First-principles data

We ran GGA-PBEsol on Co2Cu7 (P-31m) and found that its calculated density is 9.349 g/cm^3, its average nearest-neighbor distance is 2.489 Å, its a-axis lattice constant is 4.312 Å, its cell length c is 6.206 Å and its mean distance between the copper site and the 12 closest atoms is 2.505 Å.
We ran HSE06+D3 on triclinic Ge20H46N2O2Zn2 (P-1, #2) and found that its calculated density is 2.639 g/cm^3, its average nearest-neighbor distance is 1.565 Å, its a-axis lattice constant is 10.07 Å, its unit-cell parameter b is 11.18 Å, its cell length c is 11.21 Å and its average first-shell bond length around the Ge site is 1.638 Å.
We ran GGA-PBEsol on tetragonal GaPb2NaO4 (I-42m, #121) and found that its calculated density is 6.866 g/cm^3, its average nearest-neighbor distance is 2.075 Å, its a-axis lattice constant is 5.489 Å, its cell length c is 9.169 Å and its mean distance between the lead site and the 4 closest atoms is 2.388 Å.
When trigonal Zn8Mn3Hf (P3m1, #156) is calculated with GGA-PBEsol, the calculated density is 8.553 g/cm^3, the average nearest-neighbor distance is 2.551 Å, the a-axis lattice constant is 4.938 Å, the cell length c is 7.965 Å and the mean distance between the manganese site and the 16 closest atoms is 2.912 Å.